Computed values

Task: estimate the r²SCAN result for the (001) surface of PtGe2 [Pnnm] (4.4 Å film) (remark: doubtful).
Answer: D(E) averaged from about 0.2 eV below to about 0.2 eV above E_F 0.408 states/eV per atom

Q: What does revPBE+D3(BJ) give for a (010)-oriented surface of BaSr [Cmmm, no. 65] (10.1-Å-thick slab)?
A: The D(E) averaged from about 0.2 eV below to about 0.2 eV above E_F is 1.183 states/eV per atom.

Q: What does PBEsol give for the (001) surface of alpha-MoSi2 [I4/mmm] (11.7 Å film)?
A: The D(E) averaged from about 0.2 eV below to about 0.2 eV above E_F is 0.347 states/eV per atom.

Q: What does PBE give for a (111)-oriented surface of fcc iridium [Fm-3m, no. 225] (11.2-Å-thick slab)?
A: The D(E) averaged from about 0.2 eV below to about 0.2 eV above E_F is 1.172 states/eV per atom.

Q: What does r²SCAN give for a (100)-oriented surface of Cu3SbSe4 [I-42m, no. 121] (5.6-Å-thick slab)?
A: The D(E) averaged from about 0.2 eV below to about 0.2 eV above E_F is 0.460 states/eV per atom.

Q: What does PBEsol give for the (010) surface of Fe2Ni3Al5 [C2/m] (7.9 Å film) (remark: doubtful)?
A: The D(E) averaged from about 0.2 eV below to about 0.2 eV above E_F is 0.803 states/eV per atom.

Task: estimate the PBEsol result for a (110)-oriented surface of FeCoNi2 [Pmmm, no. 47] (6.0-Å-thick slab).
Answer: D(E) averaged from about 0.2 eV below to about 0.2 eV above E_F 1.002 states/eV per atom, spin polarization P close to the Fermi level -73.03 % and largest local magnetic moment (spin contribution) 2.813 μ_B

Task: estimate the PBEsol result for a (001)-oriented surface of rock-salt hafnium(IV) carbide [Fm-3m, no. 225] (9.2-Å-thick slab).
Answer: D(E) averaged from about 0.2 eV below to about 0.2 eV above E_F 0.141 states/eV per atom